Computed values

| Crystal | Space group | Case | Functional | Remark | Result | lab value |
|---|---|---|---|---|---|---|
| (Zn, Ta)-codoped w-AlN with Zn on 16.7% and Ta on 8.33% of cation sites | - | stress-free, one quasi-random Al36Zn8Ta4N48 cell, single domain | r2SCAN | not checked against measurements | elastic stiffness constant C<sub>11</sub> 347 GPa; elastic stiffness constant C<sub>12</sub> 135 GPa; elastic stiffness constant C<sub>13</sub> 110 GPa; elastic stiffness constant C<sub>33</sub> 323 GPa; elastic stiffness constant C<sub>44</sub> 100 GPa | - |
| cubic AlNi | Pm-3m | step along [1-10] on the (110) surface, unreconstructed, one layer high, from the vicinal (2 2 -1) surface with terraces 5.7 Å wide, lowest-energy edge termination in PBEsol at midway chemical potentials, whose least coordinated atom is Al with 7 neighbours, with 0.5 more Al atoms per period than the crystal and its terraces would have, for the Al atom with 13 neighbours within 2.98 Å | PBEsol | - | z − z<sub>bulk</sub> (z along the outward normal of the vicinal surface) 0.07 Å; mean signed deviation of bond lengths from their bulk values -0.2 % | - |
| amorphous phase of In-Ga-Zn-O with 1:3:2 cation stoichiometry | - | Ga atom (neighbours O at 1.79, 1.84, 1.86 and 1.87 Å; nearest metal Ga at 2.90 Å), defect-free, quenched sample 2 | r2SCAN | not checked against measurements; a learned potential made the glass | initial-state ΔBE(Ga 1s) vs. the Ga mean in the defect-free film 0.31 eV | - |
| second transition state in the aqueous cleavage of the Si-O bond of Si(OH)3-OSO2OH (a cluster model of SiO2 in sulfuric acid) by H3PO4 | - | 3 further explicit waters, etchant at 1 mol/L, associative path; at this point: Si-O breaks and H transfer | ωB97M-V/SMD//B3LYP-D4 | - | WBI(Si–O_leaving) 0.40; intrinsic atomic orbital partial charge on the central silicon atom 1.90 e; net atomic charge of the leaving O from IAO population analysis -0.94 e | - |
| bare copper(111) | - | reaction Ru(EtCp)2 → Ru(EtCp)* + EtCp* (Ru(EtCp)2 = bis(ethylcyclopentadienyl)ruthenium) at a full inhibitor layer of 1-octanethiol (bound by OctSH → C8H17S* + ½ H2; 6.1 per nm²), 1.48 nm² cell, gas at 10 Pa | transition-state theory on rev-vdW-DF2//r2SCAN+rVV10 | not checked against measurements; from a constrained structure, not a true saddle; the final products' energy is unknown; the inhibitors move aside, over an unknown barrier; with estimated vibrations | log10 of the net rate per site in s⁻¹ at 150 °C, ignoring competing reactions -148.4; log10 of the net rate per site in s⁻¹ at 250 °C, ignoring competing reactions -120.2; log10 of the net rate per site in s⁻¹ at 350 °C, ignoring competing reactions -101.0 | - |
| gaseous Zn(dmae) | - | name: (2-dimethylaminoethoxo)zinc | binary-encounter-Bethe (BEB) theory on Hartree-Fock orbitals with an ωB97M-V threshold | not checked against measurements | total EI cross section (8 eV) 0.236 Å²; total EI cross section (10 eV) 0.663 Å²; total EI cross section (12 eV) 1.29 Å²; total EI cross section (15 eV) 2.51 Å²; total EI cross section (20 eV) 5.50 Å²; total EI cross section (30 eV) 10.4 Å² | - |
| Ta | Im-3m | - | r2SCAN | - | unit-cell edge length a 3.308 Å | a = 3.3 Å (bcc, 298 K) |
| amorphous In-Zn-O with In:Zn = 2:1 | - | O atom (bonded to 3 In; 3.79 Å from the defect) at interstitial H (charge -1; as a hydroxyl; nearest metals Zn at 2.3 Å, Zn at 2.5 Å, In at 2.7 Å, In at 2.9 Å and In at 2.9 Å) | LAK on r2SCAN geometries | such values missed their lab check; a learned potential made the glass; it may ionize in a larger cell; metals trap two of the electrons, and in HSE06 such forms are almost never as stable as charge +1; includes a lasting rearrangement of the glass | ¹⁷O quadrupole coupling C_Q (eQV_zz/h) 3.59 MHz | - |
| splitting of SiH(CH<sub>3</sub>)<sub>3</sub>* into co-products SiH(CH<sub>3</sub>)<sub>2</sub>* and CH<sub>3</sub>* on the (111) face of nickel | - | - | rev-vdW-DF2 | not checked against measurements | reaction energy E<sub>rxn</sub>, non-interacting separate adsorbates -1.08 eV | - |
| perovskite-type SrTiO<sub>3</sub> in which zirconium replaces 1 of the titanium atoms in 4 formula units | - | (001) film clamped to the lattice of SrRuO3, space group P1, pseudocubic axes a ≤ b | LDA | the same calculation in r2SCAN+rVV10 missed its lab check; functionals give different space groups; for one orientation of the dopants; the cell is polar, so this may be a frozen ferroelectric's response; r2SCAN+rVV10 missed a lab check of how strain shifts anatase's soft mode; omits the quantum motion that keeps real SrTiO3 non-polar | soft-mode frequency along the a axis 85 1/cm; soft-mode frequency along the b axis 37 1/cm; ω<sub>soft</sub> (E ∥ c) 170 1/cm; soft-mode share of the a-axis lattice permittivity 0.39; Δε<sub>soft</sub>/ε<sub>ion</sub> along b 0.12; Δε<sub>soft</sub>/ε<sub>ion</sub> along c 0.16 | - |
| otherwise clean Si(001)-2×1 | - | band of the bend of SnH bonded to three Si (2 modes per cell) at the reacting site before the step Cl* + H* → HCl(g) (at neighbouring atoms of two dimers in one row (Si-Cl and Sn-H)), 2.4 nm² cell | r2SCAN+rVV10 | - | min. harmonic freq. in the band 453 1/cm; harmonic vibrational frequency of the band's highest mode 470 1/cm | - |
| reaction MoOCl4* + Si* → MoOCl3* + SiCl* on Si-terminated tetragonal MoSi2(112) precovered with 16.9 Si per nm² | - | 1.24 nm² cell | harmonic transition-state theory on rev-vdW-DF2 | this method missed its lab check on clean surfaces' barriers; the surface itself rearranges; the layer rearranges into a lower form than its reference; the layer has a lower arrangement that the search missed; the barrier may be too high, as the path starts above the reactants' lowest state; the barrier may be too low, as DFT didn't follow the whole path; DFT didn't follow the whole path; may be too fast, as any rise to the separated fragments isn't counted | log10 k<sub>fwd</sub> (s⁻¹ per site, unit coverages) at 200 °C 0.6; log10 k<sub>fwd</sub> (s⁻¹ per site, unit coverages) at 300 °C 2.8; log10 k<sub>fwd</sub> (s⁻¹ per site, unit coverages) at 400 °C 4.3 | - |
| cubic Sc<sub>2</sub>O<sub>3</sub> | Ia-3 | copper in an interstitial position, in the growth that favours it most, with chemical potentials relative to the elements of 0 eV for Cu | r2SCAN with HSE06 band edges | a lower state may be missing; the guest may have taken a host atom's site; not checked against measurements | formation energy in the -1 charge state with the Fermi level at the valence band maximum 9.55 eV | - |
| zinc-blende SiGe | - | sulfur incorporated on the silicon sublattice, an ordered alloy, net spin 0 μB at charge +2 and 1 μB at charge +1 | HISS | such values missed their lab check | E(q = +2, R<sub>eq</sub> of q = +1) − E(q = +2, R<sub>eq</sub> of q = +2) 0.03 eV; Huang–Rhys factor S for relaxation in charge state +2 from the geometry of charge state +1 1.2; effective harmonic phonon energy of the q = +2 potential energy curve in the +2/+1 configuration coordinate diagram 28 meV; E(q = +1, R<sub>eq</sub> of q = +2) − E(q = +1, R<sub>eq</sub> of q = +1) 0.03 eV; Huang–Rhys factor S for relaxation in charge state +1 from the geometry of charge state +2 1.2; effective harmonic phonon energy of the q = +1 potential energy curve in the +2/+1 configuration coordinate diagram 28 meV | - |
| 180° polarization domain wall on (11-20) in wurtzite-structure CuI | - | the armchair inversion boundary, at -3% biaxial strain across the polar axis | r2SCAN+rVV10 | this method missed its lab check | expansion across the domain wall -12 pm | - |
| orthorhombic InNi<sub>2</sub>Y<sub>2</sub> | Cmmm | r2SCAN structure, axes c < a < b | HSE06 + Boltzmann transport with a constant mean free path | the same calculation in r2SCAN missed its lab check; a component's sign depends on the scattering that is assumed; so anisotropic that a polycrystal's value can lie far from the mean | low-field Hall coefficient R<sub>0</sub> for H ∥ a at T = 295 K -3.59 ×10⁻¹⁰ m³/C; ordinary Hall effect (OHE) coefficient in a weak b-axis magnetic field at 295 K (negative for electrons) -0.558 ×10⁻¹⁰ m³/C; weak-field ordinary Hall constant at 295 K for a c-axis field (positive if hole-like) -0.380 ×10⁻¹⁰ m³/C; 295 K ordinary Hall coeff. (low field, avg. over directions, − for electrons, + for holes) -1.51 ×10⁻¹⁰ m³/C | - |
| one F atom replacing one O atom in amorphous In-Zn oxide (In:Zn atomic ratio 5:1) | - | at an O site originally bonded to Zn at 2.04 Å, In at 2.27 Å, In at 2.32 Å, In at 2.43 Å, In at 2.53 Å | r2SCAN | a learned potential made the glass; not checked against measurements; one site in one model | O vacancy filling energy relative to ½F<sub>2</sub> (q = +2 empty, q = +1 filled, E<sub>F</sub> at the CBM, negative if exothermic) -4.19 eV | - |
| clean (100)-oriented TiN surface | - | MoOF4 adsorbed on a full inhibitor layer of acetylacetone (enol) (bound by Hacac → C5H7O2* + ½ H2; 3.4 per nm²), less one molecule per cell,, 1.78 nm² cell | transition-state theory on r2SCAN+rVV10 | not checked against measurements; its electronic state is in doubt; with estimated vibrations | Arrhenius E<sub>des</sub> for intact molecular desorption at 400 °C 3.58 eV; log10 of the prefactor of molecular desorption in s⁻¹ at 400 °C 18.4; 250 °C rate constant for desorption as the intact molecule, as log10(k/s⁻¹) -16.1; 400 °C rate constant for desorption as the intact molecule, as log10(k/s⁻¹) -8.4; 550 °C rate constant for desorption as the intact molecule, as log10(k/s⁻¹) -3.5 | - |
| cubic Pd | Fm-3m | interstitial hydrogen (H<sub>i</sub>) diffusion, no tunneling, under 1 bar of H2, as if the solution stayed dilute and no compound formed | r2SCAN + harmonic transition-state theory | this method missed its lab check on activation energies; run without spin, though r2SCAN would give the crystal moments; beyond the dilute limit, so only a formal value | log10 P (permeability in atoms/m/s, T = 100 °C) 19.0; log10 P (permeability in atoms/m/s, T = 400 °C) 19.2; log10 P (permeability in atoms/m/s, T = 800 °C) 19.3 | - |
| hexagonal GaN | P6<sub>3</sub>mc | wurtzite structure, in compression along [2-1-10], other stresses relaxed | r2SCAN | - | E<sub>strain</sub> at 0.8% compressive strain 0.7 meV per atom; E<sub>strain</sub> at 2% compressive strain 4.5 meV per atom; E<sub>strain</sub> at 4% compressive strain 18.4 meV per atom; E<sub>strain</sub> at 6% compressive strain 43.0 meV per atom; E<sub>strain</sub> at 8% compressive strain 79.0 meV per atom; E<sub>strain</sub> at 10% compressive strain 127.7 meV per atom | - |
| RhCl(PF3)2 + SiH2Cl2 → RhH(PF3)2 + SiHCl3 ligand-exchange transition state in the gas phase | - | step 1 of the 2-step singlet mechanism | ωB97X-D3(BJ) | - | Si–Cl distance (bond formed in the reaction) 3.01 Å; MBO of the Si–Cl bond that forms in the reaction 0.13 | - |
| surface step CH<sub>3</sub>CO* + O* → CH<sub>2</sub>CO* + OH* on the (211) face of iridium | - | - | harmonic transition-state theory on RPBE//rev-vdW-DF2 | the barrier may be too low, as DFT didn't follow the whole path | log10 k<sub>fwd</sub> (s⁻¹ per site, unit coverages) at 200 °C -8.4; log10 k<sub>fwd</sub> (s⁻¹ per site, unit coverages) at 300 °C -4.9; log10 k<sub>fwd</sub> (s⁻¹ per site, unit coverages) at 400 °C -2.5; log10 of the backward rate constant in site⁻¹ s⁻¹ at 300 °C and unit coverages -1.9 | - |
| cubic AlRu | Pm-3m | free-standing 0.75 nm thick (100) film, 5 atomic layers, both faces Al-terminated, with 5.6 F atoms/nm² adsorbed in an ordered layer on the top face | r2SCAN | - | density of states at the Fermi energy per conductor atom 0.365 states/(eV atom) | - |
| a-TiO<sub>2</sub> (4.1 OH/nm²) | - | bis(tert-butylimido)bis(dimethylamido)molybdenum adsorbed, 1.46 nm² cell | transition-state theory on rev-vdW-DF2//r2SCAN+rVV10 | not checked against measurements; one patch of a glass that a learned potential made | Arrhenius E<sub>des</sub> for intact molecular desorption at 250 °C 1.22 eV; 150 °C rate constant for desorption as the intact molecule, as log10(k/s⁻¹) 9.9; 250 °C rate constant for desorption as the intact molecule, as log10(k/s⁻¹) 12.7 | - |